glassy Si-La-Zr-O-N (cation ratio Si:La:Zr = 55:26:19, N/(N+O) = 0.35) | r²SCAN (remark: a learned potential made the glass) | total dielectric constant (electronic + ionic): 13.9
amorphous Ba40La34Si26 oxide | r²SCAN (remark: a learned potential made the glass) | total dielectric constant (electronic + ionic): 16.9
glassy Zr-La-Al-O-N (cation ratio Zr:La:Al = 47:28:25, N/(N+O) = 0.35) | r²SCAN (remark: a learned potential made the glass) | total dielectric constant (electronic + ionic): 23.1
amorphous Si78B22 oxynitride with 36% N | r²SCAN (remark: a learned potential made the glass) | total dielectric constant (electronic + ionic): 5.14
amorphous Al59Zr26Hf10Y5 oxynitride with 26% N | r²SCAN (remark: a learned potential made the glass) | total dielectric constant (electronic + ionic): 14.7
glassy Hf-Al-O-N (cation ratio Hf:Al = 73:27, N/(N+O) = 0.17) | r²SCAN (remark: a learned potential made the glass) | total dielectric constant (electronic + ionic): 18.5
glassy Si-B-La-O-N (cation ratio Si:B:La = 53:36:11, N/(N+O) = 0.48) | r²SCAN (remark: a learned potential made the glass) | total dielectric constant (electronic + ionic): 7.53
glassy AlSnInGaOx (Al:Sn:In:Ga = 35:31:20:14) | r²SCAN (remark: a learned potential made the glass) | total dielectric constant (electronic + ionic): 11.5
glassy Hf-Mg-O-N (cation ratio Hf:Mg = 80:20, N/(N+O) = 0.41) | r²SCAN (remark: a learned potential made the glass) | total dielectric constant (electronic + ionic): 23.0
glassy zinc tin indium oxide (Zn0.58Sn0.26In0.16O1.34) | r²SCAN (remark: a learned potential made the glass) | total dielectric constant (electronic + ionic): 14.7
amorphous Ge27Se59Te14 | r²SCAN (remark: a learned potential made the glass) | total dielectric constant (electronic + ionic): 9.78
glassy Hf-Al-Ba-O-N (cation ratio Hf:Al:Ba = 55:26:19, N/(N+O) = 0.26) | r²SCAN (remark: a learned potential made the glass) | total dielectric constant (electronic + ionic): 16.0
glassy Si-Mg-O-N (cation ratio Si:Mg = 70:30, N/(N+O) = 0.19) | r²SCAN (remark: a learned potential made the glass) | total dielectric constant (electronic + ionic): 6.46
amorphous Al93Y7 oxynitride with 28% N | r²SCAN (remark: a learned potential made the glass) | total dielectric constant (electronic + ionic): 9.68
glassy TiAlOx (Ti:Al = 61:39) | r²SCAN (remark: a learned potential made the glass) | total dielectric constant (electronic + ionic): 21.8
amorphous Al68Si20Lu12 oxide | r²SCAN (remark: a learned potential made the glass) | total dielectric constant (electronic + ionic): 8.04